Calculated properties

With r2SCAN, we obtain for the orthorhombic HfFeP(100) surface in Pnma (6.2-Å-thick slab) an average nearest-neighbor distance of 2.300 angstrom, a geometric slab thickness excluding atomic radii of 5.596 angstrom and a closest atom–atom distance of 2.117 angstrom.
With r2SCAN, we obtain for the tetragonal Pd2Si(100) surface in P4/nmm (3.7-Å-thick slab) an average nearest-neighbor distance of 2.382 angstrom, a geometric slab thickness excluding atomic radii of 2.143 angstrom and a closest atom–atom distance of 2.378 angstrom.
With PBEsol, we obtain for the (010) surface of MgCu2O3 in Pmmn (4.7 Å film) an average nearest-neighbor distance of 2.014 angstrom, a geometric slab thickness excluding atomic radii of 2.738 angstrom and a closest atom–atom distance of 2.014 angstrom.
With r2SCAN+rVV10, we obtain for an ultrathin sheet of monoclinic TlCdFBr2 in P21/m (2-layer) an average nearest-neighbor distance of 2.518 angstrom, an out-of-plane distance between the outermost atoms of 11.59 angstrom and a mean spacing of neighbouring layers of 7.166 angstrom.
Calculations on the tetragonal Y4InSe3(100) surface in I4/mmm (11.6-Å-thick slab) with r2SCAN yield an average nearest-neighbor distance of 2.874 angstrom, a geometric slab thickness excluding atomic radii of 9.503 angstrom and a closest atom–atom distance of 2.788 angstrom.
Calculations on the (11-20) surface of Bi in P63/mmc (10.7 Å film) with r2SCAN yield an average nearest-neighbor distance of 3.017 angstrom, a geometric slab thickness excluding atomic radii of 7.872 angstrom and a closest atom–atom distance of 2.994 angstrom.
Calculations on the rhombohedral Ti2PdCu2Zn2(10-11) surface in R-3m (3.6-Å-thick slab) with PBEsol yield an average nearest-neighbor distance of 2.473 angstrom, a geometric slab thickness excluding atomic radii of 2.951 angstrom and a closest atom–atom distance of 2.427 angstrom.
Calculations on the tetragonal RuCo2Al3(110) surface in P4/mmm (8.2-Å-thick slab) with PBEsol yield an average nearest-neighbor distance of 2.439 angstrom, a geometric slab thickness excluding atomic radii of 6.242 angstrom and a closest atom–atom distance of 2.378 angstrom.
Calculations on the tetragonal RuCuAl3(110) surface in I4mm (8.8-Å-thick slab) with r2SCAN yield an average nearest-neighbor distance of 2.527 angstrom, a geometric slab thickness excluding atomic radii of 6.842 angstrom and a closest atom–atom distance of 2.458 angstrom.
With PBEsol, we obtain for the (001) surface of Ti5MoMn6 in Immm (18.7 Å film) an average nearest-neighbor distance of 2.513 angstrom, a geometric slab thickness excluding atomic radii of 16.73 angstrom and a closest atom–atom distance of 2.462 angstrom.
With r2SCAN, we obtain for the trigonal Sr2PtSn6(0001) surface in P-3m1 (6.0-Å-thick slab) an average nearest-neighbor distance of 2.863 angstrom, a geometric slab thickness excluding atomic radii of 3.565 angstrom and a closest atom–atom distance of 2.704 angstrom.
Calculations on the orthorhombic ordered Hf0.5Ti0.5WO4(100) surface in Imm2 (10.1-Å-thick slab) with r2SCAN yield an average nearest-neighbor distance of 1.928 angstrom, a geometric slab thickness excluding atomic radii of 9.401 angstrom and a closest atom–atom distance of 1.796 angstrom.